Computed values

Calculations on Ag₂CdGeTe₂Se₂ (C2) (biaxially strained by +1.5% in the (100) plane, cell otherwise fixed) with r2SCAN yield an energy difference ΔE with respect to the unstrained lattice of 3.850 meV per atom and a mean in-plane stress (negative in compression) of 1.368 GPa. Calculations on BiSeCl (P6₃mc) (keeping the BiSeBr lattice) with rVV10 yield a wavenumber of the lowest-lying optical phonon at the Brillouin zone centre (negative if imaginary) of 14.68 cm-1. Calculations on YCoAl₅ (P4/mmm) (uniaxially strained by +2% along [100]) with r2SCAN+rVV10 yield a DOS near EF (about ±0.2 eV) of 0.259 states/eV per atom, an energy difference ΔE with respect to the unstrained lattice of 4.069 meV per atom and a longitudinal stress in uniaxial tension (+) or compression (−) of 3.908 GPa. With r2SCAN, we obtain for HgGaS₂ (I4/mcm) (keeping the InGaS₂ lattice) a DOS near EF (about ±0.2 eV) of 0.299 states/eV per atom. With PBEsol, we obtain for Mg₂Y₃Lu (P4/mmm) (remark: without LO-TO splitting) a highest-frequency Γ mode without LO–TO splitting of 225 cm-1. With vdW-DF, we obtain for LaInTe₂ (R3m) (uniaxially strained by -1% along [11-20]) a mean atomic volume of 41 Å3/atom. With PET-OMAD-S (machine-learned potential), we obtain for NaHClBr (Cm) a shear modulus (VRH average) of 2.25 GPa, an aggregate Young's modulus Y (VRH) of 6.36 GPa, a Poisson's ratio (Voigt–Reuss–Hill average) of 0.416, a vL (polycrystal) of 2.640 km s⁻¹, a transverse elastic wave velocity in the polycrystal of 0.999 km s⁻¹ and a Debye temperature ΘD from the average sound velocity of 114.3 K. With MACE-MPA-0 (machine-learned potential), we obtain for Rh3PdPt2O6 (C2/m) a ΔHf of -0.6 eV/atom. With SOGGA, we obtain for LaAgZnSb₂ (P3m1) a ΔHf of -0.5 eV/atom. With PET-OMat-S (machine-learned potential), we obtain for KNaCdTe2 (I-4m2) a wavenumber of the lowest-lying optical phonon at the Brillouin zone centre (negative if imaginary) of 39.77 cm-1. With PBEsol+DMFT, we obtain for Zr₂VC₂N (P-3m1) a highest long-lived on-site d-electron moment in the paramagnetic (PM) phase of 0.126 μB, a maximum equal-time d-shell moment of 1.759 μB and an effective mass enhancement of 1.155. With LDA, we obtain for Ti₃NbC₂N₂ (Pmm2) (remark: doubtful: it includes the strain energy of another functional's geometry) a ΔHf of -1.1 eV/atom. Calculations on LiSc2NbO6 (R3) with optB86b-vdW (remark: doubtful) yield a hole effective mass (harmonic mean over directions) of 3.421 m_0. With r2SCAN, we obtain for WAl5 (R32) (+3.6% uniaxial strain along [1-100], other dimensions held) (remark: without LO-TO splitting) a highest-frequency Γ mode without LO–TO splitting of 401 cm-1. With BEEF-vdW, we obtain for MgZn₅O₆ (C222) a calculated band gap of 1.3 eV. With PET-OMat-S (machine-learned potential), we obtain for η-Mn3N2 (I4/mmm) (+3% biaxial strain in the (001) plane) a mean atomic volume of 10 Å3/atom. Calculations on AuCuAl (Ama2) with GAM yield a DOS near EF (about ±0.2 eV) of 0.258 states/eV per atom. With rMS-RPBEl, we obtain for Ga4AlP4As (Imm2) a mean atomic volume of 21 Å3/atom. Calculations on Sn₅PbTe₆ (P-31m) with HSE03 yield a calculated band gap of 0.0 eV. Calculations on Au₃TaS₄ (P-43m) with PBEsol (remark: doubtful) yield a low-frequency dielectric constant of 8. Calculations on CaCd2ZnO4 (Imma) with MACE-MPA-0 (machine-learned potential) yield a wavenumber of the lowest-lying optical phonon at the Brillouin zone centre (negative if imaginary) of -59.37 cm-1. With HSE06+BSE, we obtain for wurtzite BeS (biaxially strained by +1.5% in the (11-20) plane, cell otherwise fixed) (remark: doubtful: the reference from which the result counts may be unsound) a binding energy Eb of the lowest-energy direct exciton of 0.306 eV. Calculations on Mg₄BiSbN₆ (Cm) with LAK (remark: doubtful: it includes the strain energy of another functional's geometry) yield a ΔHf of -0.4 eV/atom. With PET-OMat-S+D3(BJ) (machine-learned potential), we obtain for Cs₄BeSb₂ (R-3m) a ΔHf of -0.3 eV/atom. With PBEsol, we obtain for Mo₈CrW (P-1) (remark: without LO-TO splitting) a highest-frequency Γ mode without LO–TO splitting of 275 cm-1. With PET-OMAD-S (machine-learned potential), we obtain for Mg₃HgS₄ (P-43m) (uniaxially strained by -0.75% along [001]) a mean atomic volume of 23 Å3/atom. With LDA, we obtain for NaScCdF6 (P3) a ΔHf of -3.3 eV/atom. With HSE06, we obtain for half-Heusler MnCoTe (uniaxially strained by +1.5% along [111]) a DOS near EF (about ±0.2 eV) of 0.332 states/eV per atom, a spin polarisation of the electronic states near the Fermi level of 94.83 % and a highest spin magnetic moment among all atomic sites of 4.200 μB. With PBEsol, we obtain for Sc₂YAl₂N₅ (R3m) a shear modulus (VRH average) of 140.1 GPa, an aggregate Young's modulus Y (VRH) of 344.5 GPa, an elastic stiffness c11 of 399.5 GPa, an elastic stiffness c12 of 130.4 GPa, an elastic stiffness c13 of 94.57 GPa and an elastic stiffness c33 of 471.5 GPa. With PBEsol, we obtain for CaCu₅Si (P4/mmm) a ΔHf of 0.1 eV/atom. With LDA, we obtain for RbScS₂O₈ (P-3m1) a shear modulus (VRH average) of 8.18 GPa, an aggregate Young's modulus Y (VRH) of 22.95 GPa, an elastic stiffness c11 of 89.22 GPa, an elastic stiffness c12 of 75.27 GPa and an elastic stiffness c13 of 16.94 GPa. Calculations on RhSi₂ (Fm-3m) with HSE06 yield a DOS near EF (about ±0.2 eV) of 0.293 states/eV per atom, a ⟨vF⟩ of 9.828 10⁵ m/s, a shear modulus (VRH average) of 16.11 GPa, an aggregate Young's modulus Y (VRH) of 46.91 GPa, an elastic stiffness c11 of 187.8 GPa and an elastic stiffness c12 of 172.1 GPa.